Simulation summary

| formula | symmetry | case | functional | remark | result |
|---|---|---|---|---|---|
| rhombohedral Ni₂Fe₂Co₃ | R3m | - | SevenNet-0 (machine-learned potential) | - | formation energy from the elements 0.02 eV/atom |
| trigonal KInBiH | P3m1 | - | LDA | - | compression modulus 24 GPa |
| monoclinic OsS₂Br₁₂ | C2/m | - | rVV10 | - | unit cell dimension a 14.08 Å; lattice parameter b 11.32 Å; lattice parameter c 6.254 Å; ρ 4.272 g cm⁻³; mean nearest-neighbour (NN) spacing 2.397 Å; cell angle beta (conventional cell) 108.9 deg |
| cubic Rb₂LiScH₆ | Fm3̄m | - | HSE12 | doubtful | harmonic average of the effective mass of holes over crystal directions 2.054 m_e |
| cubic V₃Co | Pm3̄n | under biaxial strain of +2% in the (110) plane, other dimensions fixed | HSE06 | - | theoretical bandgap energy 0.00 eV |
| triclinic C₁₀H₁₈Br₂N₄S₂Sn | P1̄ | under 3 GPa pressure | PET-OMAD-S+D3(BJ) (machine-learned potential) | without LO-TO splitting | highest Γ-point phonon frequency 3212 cm^-1 |
| CoCrF6 | R-3 | - | r²SCAN | - | volume 11.5 A^3/atom |
| In3AlP2Sb2 | P3m1 | +1% biaxial strain in the (10-10) plane | mTASK | doubtful: so small a gap may close between the k-points | strong-absorption onset (α = 10 μm⁻¹) 2.532 eV; optical reflectivity at a wavelength of 589 nm 29.15 %; RI at 589 nm 3.325; imaginary part of the refractive index at 589 nm 0.258; RI at 193 nm 1.694; imaginary part of the refractive index at 193 nm 2.361 |
| hexagonal AuCoO₂ | P6₃/mmc | -2.25% strain along [0001], no Poisson relaxation | LDA | doubtful: the gap is so narrow that the bands may be crossed or inverted | theoretical minimum direct energy gap 0.672 eV |
| tetragonal KAlTe₂ | P4₂/m | - | DD-r2SCANH | - | theoretical minimum direct energy gap 4.167 eV |
| hexagonal Ta₂GaGe | P6₃/mmc | - | vdW-DF-C09 | - | DOS near E_F (about ±0.2 eV) 0.558 states/eV per atom |
| monoclinic BaSCl | C2/m | - | HSE06 | - | theoretical bandgap energy 3.20 eV |